DFT results

According to r2SCAN+U, CrNiMg₃₀O₃₂ (#123) (remark: without scattering by spins) has a r2SCAN+U phonon thermal conductivity in the a direction at 300 K from Boltzmann transport theory of 23.54 W m⁻¹ K⁻¹, a lattice contribution to the thermal conductivity along b at 300 K (Peierls–Boltzmann equation, r2SCAN with a Hubbard U correction) of 23.54 W m⁻¹ K⁻¹, a lattice thermal conductivity along the c axis at 300 K (BTE, r2SCAN+U) of 22.21 W m⁻¹ K⁻¹, a largest principal value of the r2SCAN+U BTE lattice thermal conductivity tensor at 300 K of 23.54 W m⁻¹ K⁻¹ and a κl,avg (300 K, isotopically pure, BTE, r²SCAN+U) of 23.80 W m⁻¹ K⁻¹.